{"formula": "Ge2Sn2Si3C", "sg": "Amm2, #38", "xc": "HSE06", "remark": "doubtful: the cell and its end members may not have kept one structure", "energy of mixing from Ge2Si5C and Ge2Sn5C in the Amm2 structure [meV/atom]": -5.128}
{"formula": "Ge2Sn3Si2C", "sg": "Amm2, #38", "xc": "PET-MAD-S 1.6 (machine-learned potential)", "remark": "doubtful: the cell and its end members may not have kept one structure", "energy of mixing from Ge2Si5C and Ge2Sn5C in the Amm2 structure [meV/atom]": 140.9}